First-principles data

Compound, System, Method, Remark, Result
transition state of the gas-phase protolysis MoCp(CO)2(NO) + HCOOH → Mo(HCOO)(CO)2(NO) + CpH, on the singlet potential energy surface, ωB97X-D3(BJ), -, length of the breaking Mo–C bond 2.43 Å; Mo-C Mayer bond order (breaking bond) 0.99; length of the breaking H–O bond 1.28 Å; H-O Mayer bond order (breaking bond) 0.42; Mo···O separation in the nascent bond 2.25 Å; Mo–O Mayer bond order (forming bond) 0.28
gaseous Mo(CO)2(PF3), name: dicarbonyl(trifluorophosphine)molybdenum, ωB97X-D3(BJ), -, distance from the molybdenum centre to a ligand carbon atom 1.906 Å; Mo–P distance 2.194 Å; angle C-Mo-C 87 degrees; θ(C–Mo–P) 85 degrees
gaseous Mo(CF3)Cl5, name: pentachloro(trifluoromethyl)molybdenum, ωB97X-D3(BJ), -, Mo–C distance 2.219 Å; shortest distance from the central molybdenum atom to a ligand chlorine atom 2.227 Å; maximum centre-to-ligand Mo–Cl distance 2.349 Å; smallest C–Mo–Cl valence angle 72 degrees; θ_max(C–Mo–Cl) 151 degrees; smallest ∠(Cl–Mo–Cl) 79 degrees
the transition state of the gas-phase silylation MoH2Cp2 + SiH4 → MoH2(SiH3)Cp + CpH, singlet path, ωB97X-D3(BJ), -, length of the breaking Mo–C bond 2.17 Å; Mo-C Mayer bond order (breaking bond) 1.81; length of the breaking H–Si bond 2.10 Å; H-Si Mayer bond order (breaking bond) 0.18; Mo···Si separation in the nascent bond 2.47 Å; Mo–Si Mayer bond order (forming bond) 0.86
transition state of the gas-phase protolysis MoCp(CO)2(NO) + HCl → MoCl(CO)2(NO) + CpH, on the singlet potential energy surface, ωB97X-D3(BJ), -, length of the breaking Mo–C bond 2.42 Å; Mo-C Mayer bond order (breaking bond) 1.42; length of the breaking H–Cl bond 1.63 Å; H-Cl Mayer bond order (breaking bond) 0.44; Mo···Cl separation in the nascent bond 3.05 Å; Mo–Cl Mayer bond order (forming bond) 0.35
gaseous Mo(CO)3, -, PBE0-D3(BJ), -, Mo-C internuclear separation (center-ligand) 1.895 Å; intrinsic atomic orbital (IAO) charge of the central Mo atom 0.23 e; Bader partial charge on the Mo centre 1.05 e
gaseous MoMeCl5, name: pentachloro(methyl)molybdenum, ωB97X-D3(BJ), -, Mo–C distance 2.142 Å; shortest distance from the central molybdenum atom to a ligand chlorine atom 2.234 Å; maximum centre-to-ligand Mo–Cl distance 2.375 Å; smallest C–Mo–Cl valence angle 72 degrees; θ_max(C–Mo–Cl) 150 degrees; smallest ∠(Cl–Mo–Cl) 78 degrees
gaseous Mo(CO)(NO), name: carbonyl(nitrosyl)molybdenum, ωB97X-D3(BJ), a ground state's spin is unsure, Mo–C distance 1.910 Å; Mo–N distance 1.739 Å; θ(C–Mo–N) 87 degrees
gaseous MoPhF5⁻, "doublet, anion of: pentafluoro(phenyl)molybdenum", ωB97X-D3(BJ), -, distance from the molybdenum centre to a ligand carbon atom 2.161 Å; shortest distance from the central molybdenum atom to a ligand fluorine atom 1.844 Å; maximum centre-to-ligand Mo–F distance 1.941 Å; smallest C–Mo–F valence angle 83 degrees; θ_max(C–Mo–F) 170 degrees; smallest ∠(F–Mo–F) 87 degrees
gaseous Mo(CO)2(PF3)⁺, "doublet, cation of: dicarbonyl(trifluorophosphine)molybdenum", ωB97X-D3(BJ), -, distance from the molybdenum centre to a ligand carbon atom 1.984 Å; Mo–P distance 2.278 Å; angle C-Mo-C 95 degrees; θ(C–Mo–P) 81 degrees
gas-phase reaction Mo(MeCp)(CO)2(NO) + Si(OH)4 → Mo(OSi(OH)3)(CO)2(NO) + MeCpH, "second reactant: a molecular model of a silanol, in a model with no Si-H; surface modeled: silica; MeCpH: 1-methylcyclopentadiene", ωB97X-D3(BJ), -, reacting Mo-C bond length in reactant 1 2.33 Å; BO_Mayer(Mo–C) of the reacting bond in reactant 1 1.75; Hirshfeld atomic charge on molybdenum in reactant 1 0.35 e; reacting H-O bond distance in reactant 2 0.96 Å; BO_Mayer(H–O) of the reacting bond in reactant 2 0.94
product complex of the gas-phase protolysis MoCp(CO)2(NO) + HI → MoI(CO)2(NO) + CpH, multiplicity = 1, ωB97X-D3(BJ), -, Mo–C separation for the bond that undergoes scission in the reaction 2.26 Å; Mo-C Mayer bond order (bond broken by the reaction) 1.61; H–I separation for the bond that undergoes scission in the reaction 2.69 Å; H-I Mayer bond order (bond broken by the reaction) 0.02; r_Mo–I (bond formed during the reaction) 2.80 Å; MBO(Mo–I) for the bond formed during the reaction 0.87
reactant complex of the gas-phase reaction Mo(MeCp)(CO)2(NO) + Si(OH)4 → Mo(OSi(OH)3)(CO)2(NO) + MeCpH, "singlet; second reactant: a molecular model of a silanol, in a model with no Si-H; surface modeled: silica; MeCpH: 1-methylcyclopentadiene", ωB97X-D3(BJ), -, Mo–C separation for the bond that undergoes scission in the reaction 2.32 Å; Mo-C Mayer bond order (bond broken by the reaction) 1.81; H–O separation for the bond that undergoes scission in the reaction 0.96 Å; H-O Mayer bond order (bond broken by the reaction) 0.93; r_Mo–O (bond formed during the reaction) 4.30 Å; MBO(Mo–O) for the bond formed during the reaction 0.00
product complex of the gas-phase silylation MoH2Cp2 + SiH4 → MoH2(SiH3)Cp + CpH, multiplicity = 1, ωB97X-D3(BJ), -, Mo–C separation for the bond that undergoes scission in the reaction 2.21 Å; Mo-C Mayer bond order (bond broken by the reaction) 2.57; H–Si separation for the bond that undergoes scission in the reaction 3.04 Å; H-Si Mayer bond order (bond broken by the reaction) 0.00; r_Mo–Si (bond formed during the reaction) 2.47 Å; MBO(Mo–Si) for the bond formed during the reaction 0.78
gaseous Mo(CO)2(NH3)⁻, "doublet, anion of: amminedicarbonylmolybdenum", ωB97X-D3(BJ), -, distance from the molybdenum centre to a ligand carbon atom 1.863 Å; Mo–N distance 2.238 Å; angle C-Mo-C 83 degrees; θ(C–Mo–N) 94 degrees
the transition state of the gas-phase reaction MoH2Cp2 + SiCl(OSiH3)3 → MoH2CpCl + Si(OSiH3)3(cyclo[CHCHCHCHCH]), singlet path; second reactant: a molecular model of a chloride; surface modeled: silica, ωB97X-D3(BJ), -, length of the breaking Mo–C bond 2.21 Å; Mo-C Mayer bond order (breaking bond) 2.46; length of the breaking Si–Cl bond 2.78 Å; Si-Cl Mayer bond order (breaking bond) 0.28; Mo···Cl separation in the nascent bond 3.31 Å; Mo–Cl Mayer bond order (forming bond) 0.19